Calculated properties

| Formula | Symmetry | Case | Functional | Computed energy band gap [eV] |
|---|---|---|---|---|
| PbRhF6 | R-3 | at the lattice parameters of SnRhF6 | DFT-LDA | 0.00 |